Simulation summary

Compound, Symmetry, Method, Result
Janus SnSSe, P3m1, rev-vdW-DF2, shear modulus (Hill average) 19.66 GPa; Young's modulus (Hill average) 49.46 GPa; elastic constant C11 105.4 GPa; elastic constant C12 29.36 GPa; elastic constant C13 17.90 GPa
Al3LuO6, R3, MACE-MPA-0 (machine-learned potential), shear modulus (Hill average) 101.2 GPa; Young's modulus (Hill average) 258.2 GPa; elastic constant C11 368.9 GPa; elastic constant C12 161.2 GPa; elastic constant C13 97.53 GPa; elastic constant C33 303.0 GPa